Calculated properties

Calculations on tert-butyl loss from gas-phase Sc(tBu)Cl₂ on dissociative electron attachment, leaving the ScCl₂⁻ anion with r2SCAN-D4//ωB97X-D3(BJ) (remark: not checked against measurements) yield a thermodynamic threshold (T = 0 K) of 1.09 eV.
Calculations on the aqueous oxidation of the Si-Si bond of SiHF2-SiH3 (a cluster model of silicon) by ClO⁻ (3 further explicit waters, etchant at 1 mol/L, multistep oxidation) with ωB97M-V/SMD//B3LYP-D4 (remark: this method missed its lab check; another path, with a much lower barrier, may be taken instead; a deeper minimum may come first, from which it would be higher; rough, as its top isn't a saddle; only the oxidant's O transfer was searched, and its Cl transfer may be much faster) yield a free energy of activation ΔG_act (25 °C, max. rise from reactants or any prior minimum) of 32.8 kJ/mol, a log10 of the per-bond transition state theory rate in s⁻¹ at 25 °C in 1 M etchant of 7.0 and a log_10 of the second-order transition-state theory rate constant per bond in M⁻¹ s⁻¹ (25 °C, dilute limit) of 7.0.
Calculations on Ru(cyclo[C(CH₂CH₂)CHCHCHCHCH]) on O-precovered Ru(101̄5), O coverage 13.3 nm⁻² (1.35 nm² surface supercell) with optB88-vdW//rev-vdW-DF2 (remark: the same calculation in rev-vdW-DF2 missed its lab check on clean surfaces; the layer rearranges into a higher form than its reference, and a lower one may exist; the search may have missed a lower arrangement of the layer) yield a formation energy E_f with respect to solid ruthenium and gaseous CH₄ and H₂ of 7.27 eV and a change in adsorbate binding energy from the clean surface (positive = weakened, negative = strengthened) of 1.97 eV.
With r²SCAN, we obtain for interstitial H near the interface of amorphous Al2O3 on ZnO(11-20) (2.7 Å into the amorphous Al2O3 from interface 1, bonded to 1 O at charge +1, bonded to 2 Al at charge -1, Fermi level at the VBM of ZnO, against H2 molecules) (remark: one site in one model; not checked against measurements) a ΔEf, charge state -1 of 2.80 eV.
With PBEsol on HSE06 geometries, we obtain for Bi on La's site in hexagonal La2O3 in P-3m1 (charge +1, spin 1/2, about C3v symmetry, nucleus: La with 7 O at 2.35 to 2.74 Å, 3.58 Å from the atom with the most spin, mean of 3 alike) (remark: this charge is never the stable one; the isotropic part lacks core polarization) an A_iso(¹³⁹La) of -3.64 MHz and a ¹³⁹La dipolar hyperfine term A_dip (A∥ = A_iso + 2A_dip) of 0.05 MHz.
Calculations on the Nᵢ-V_Lu complex in Al₃Lu in No. 221 with RPBE (remark: not checked against measurements) yield a relative formation energy of N (most stable site = 0) under extreme Al-rich conditions, at which a native defect forms at no energy cost of 0.00 eV, a relative formation energy of N (most stable site = 0) under extreme Lu-rich conditions, at which a native defect forms at no energy cost of 2.31 eV and a ΔEf relative to the most stable N site (midpoint chemical potentials) of 1.03 eV.
Calculations on polar orthorhombic (Pca21) HfO2 with Sc on 6.25% of the cation sites and compensating vacancies on 1.56% of the O sites ((111) film at -3% biaxial strain, one quasi-random Hf30Sc2O63 cell, uniform polarization reversal through the tetragonal structure) with DFT-LDA (remark: not checked against measurements) yield a ferroelectric switching energy barrier of 35.5 meV per formula unit, an E_reversed − E_initial (dopants fixed in place) of 0.2 meV per formula unit and a Ps along c (ΔP/2) of 56.7 μC cm⁻².
Calculations on polar Pca2₁ HfO₂ with cation-site fractions of 6.25% La and 6.25% V (stress-free, Hf₂₈La₂V₂O₆₄ SQS supercell, one configuration) with r2SCAN+rVV10 (remark: not checked against measurements) yield a computed band gap (counting any defect levels) of 2.03 eV.
With HSE06 on r2SCAN+rVV10 geometries, we obtain for zb-ZnO:Na,In with Na on 25% and In on 25% of cation sites (stress-free, Zn₂₄Na₁₂In₁₂O₄₈ SQS supercell, one configuration) (remark: this method missed its lab check; a structure has almost no gap, so the k-mesh may be too coarse) a computed band gap (counting any defect levels) of 1.06 eV.
With r²SCAN, we obtain for an O atom (bonded to 1 In and 2 Ga; 3.26 Å from the defect) at interstitial H (charge -1; as a hydroxyl; nearest metals Ga at 2.4 Å, Zn at 2.4 Å, Ga at 2.5 Å, Ga at 2.5 Å and In at 2.8 Å) in amorphous phase of In-Ga-Zn-O with 1:4:1 cation stoichiometry (remark: such values missed their lab check; a learned potential made the glass; metals trap two of the electrons, and in HSE06 such forms are almost never as stable as charge +1) an oxygen-17 quadrupolar coupling C_Q of 4.32 MHz and a quadrupolar asymmetry parameter ηQ of 0.63.
Calculations on N on O's site near the interface of amorphous SiO2 on amorphous InGaZnO4 (2.5 Å into the amorphous InGaZnO4 from interface 1, at a site bonded to 1 Ga + 1 In + 1 Zn) with HSE (remark: one site in one model; the glass itself may hold the carrier; includes a wider rearrangement of the stack; not converged with the cell's size; an unsure charge correction; its depth differs with its charge; this method missed its lab check; includes rebonding) yield a mass-weighted atomic displacement on charge capture or emission, ΔQ (+5/+2) of 43.4 amu^½ Å.
Calculations on the Cl_O-Zr_Al complex in α-aluminium oxide (q = +1, S = 1/2, approximately C1 symmetry) with r2SCAN on HSE06 geometries yield a total aluminum spin population of 0.04 electrons, a total chlorine spin population of 0.05 electrons, a total oxygen spin population of 0.23 electrons and a total zirconium spin population of 0.67 electrons.
Calculations on [Mo(C₄H₄O₆)(H₂O)₃]⁺(aq) (octahedral, quartet, ligand bound by 1 alcohol OH and 2 carboxyl O, protonated at alcohol O and coordinated alcohol O; ligand, in any protonation state: L-tartrate) with B3LYP-D4/C-PCM with no outer waters yield an O-H bond distance (most positive H) of 0.974 Å, a zero-point energy of 438.6 kJ/mol and a coordination number of Mo of 6.
Calculations on an F atom (bonded to S; one of 5 alike) of intact adsorbed SF6 on pristine monoclinic HfO₂(001) (adsorbed at an areal density of 0.95/nm²) with r2SCAN on r2SCAN+rVV10 geometries (remark: the surface is metastable, as it has a lower form; less sure, as electrons probably drifted into a level that the hole pulls down) yield a Bader atomic charge q(F) in the core-hole final state, hole charge counted of 0.05 e and an adsorbate Bader electron gain in the core-hole state (overstates charge transfer) of 0.22.
With r2SCAN-D4/SMD//B3LYP-D4, we obtain for F⁻ attack on the germanium model cluster Ge(OH)₂F-GeH₃ with Ge–Ge bond rupture in aqueous solution (3 additional explicit water molecules, 1 M etchant, associative mechanism) (remark: this method missed its lab check; the change with temperature is unreliable; B3LYP-D4 and ωB97M-V disagree, so the saddle may be misplaced; a lower path may exist; ωB97M-V's barriers for Ge and SiGe are far above those from measured etch rates) a log10 of the per-bond transition state theory rate in s⁻¹ at 80 °C in 1 M etchant of -8.0.
With RPBE, we obtain for Cu in place of W at the coincidence heterointerface of tetragonal WSi₂(110) and Si-terminated zinc-blende (3C) SiC(111) (one solute atom per 0.71 nm², with SiC strained -1.7% and -2.5% to fit a 4:9 surface-cell match at 0.2° rotation) (remark: not checked against measurements; an idealized interface, with no sites tried inside the SiC) a solute segregation energy to the energetically preferred site from a substitutional site in bulk WSi₂ (negative if bound) of -1.62 eV.
With DFT-LDA, we obtain for an α-In2Se3-type monolayer of Al2S2Se (S-Al-S-Al-Se from the bottom) (the polar form is the one with its fourfold metal below, in the reversed form with its fourfold metal above, on the polar form's lattice) (remark: not checked against measurements) a VBM relative to the vacuum level above of -5.341 eV and an energy of the conduction band bottom with the top-side vacuum level set to zero of -3.098 eV.
With RPBE//rev-vdW-DF2, we obtain for the elementary step HCOOH* → COOH* + H* on EtCp-covered Rh(111) (1.9 EtCp nm⁻²) (1.57 nm² surface supercell) (remark: the reactant is unbound in this method, so this means little) an activation energy from the adsorbed reactant of 0.54 eV.
With rev-vdW-DF2, we obtain for the reaction Ni(iPr-amd)2(g) + 6 SiH2I2(g) → NiSi2(s) + 2 CH3CH(CH3)NC(CH3)NC(CH3)CH3(g) + 4 SiHI3(g) + 5 H2(g) (iPr-amd: N,N'-diisopropylacetamidinate) (remark: this method missed its lab check, putting depositions too far uphill) a ΔEel for the reaction of -0.70 eV, a Gibbs free energy change at 200 °C for gaseous reactants and products each at 1 bar of -3.52 eV, a Gibbs free energy change at 300 °C for gaseous reactants and products each at 1 bar of -4.01 eV and a Gibbs free energy change at 400 °C for gaseous reactants and products each at 1 bar of -4.52 eV.
With r2SCAN on HSE06 geometries, we obtain for Mo on C's site in C in Fd-3m (charge +1, spin 1/2, about C2v symmetry, nucleus: C with 4 C at 1.52 to 1.55 Å, 3.97 Å from the atom with the most spin, mean of 4 alike) (remark: in a test radical the isotropic part was over 25% off the all-electron value) an A_iso(¹³C) of 1.79 MHz and a dipolar part of the ¹³C hyperfine interaction, (A∥ − A_iso)/2 of 0.54 MHz.
With r2SCAN+rVV10, we obtain for a single Ru adatom at a close-packed step on vicinal Ag(100) (remark: this method missed its lab check on barriers; the adatom is metastable, as it's lower once it enters or rearranges the surface) a terrace hopping barrier, upper terrace of 0.722 eV, an Ed for hopping along the lower side of the step edge of 0.457 eV, a step-edge crossing barrier for a downward hop, referenced to the adatom at the upper edge of 1.091 eV, a ΔEES for the hopping mechanism, ETS(descent) − ETS(terrace) of 0.399 eV, a push-out barrier for step descent, from the upper edge of 0.318 eV and an additional step-edge barrier for exchange descent, taken as descent saddle energy minus terrace saddle energy of -0.374 eV.
Calculations on gaseous GeMe3(OAc) (name: (acetato)trimethylgermane) with binary-encounter-Bethe (BEB) theory on G0W0 levels//ωB97X-D3(BJ) (remark: not checked against measurements) yield an electron impact energy at maximum σ_ion of 76 eV.
With r²SCAN, we obtain for O diffusion along the Σ3 (112)[1-10] symmetric tilt grain boundary in bcc Nb (remark: this method missed its lab check) a total activation energy for diffusion along [11̄0] of 1.54 eV, a total activation energy for diffusion along [111̄] of 1.49 eV, a change in diffusion activation energy from bulk to boundary (direction of lowest activation energy) of 0.39 eV and a ΔQ + E_seg for the direction of lowest activation energy, with ΔQ = Qgb − Q_bulk of 0.16 eV.
With r²SCAN, we obtain for an O atom (bonded to 3 Ga; 2.83 Å from the defect) at an O vacancy holding one H (charge +1; as H on metal; the missing O was bonded to 3 Ga; nearest metals Ga at 1.9 Å, Ga at 2.0 Å, Ga at 2.1 Å, Ga at 3.0 Å and Ga at 3.5 Å) in amorphous Ga-Zn oxide (Ga:Zn = 5:1) (remark: not checked against measurements; a learned potential made the glass; without the cell's charged background, about 0.2 eV higher per unit of positive charge; with the core hole its sign may differ) an initial-state O 1s core-level shift (CLS) from the mean O binding energy in the defect-free film of 0.33 eV and an initial-state chemical shift of the O 1s XPS binding energy from the same atom's defect-free value of 0.34 eV.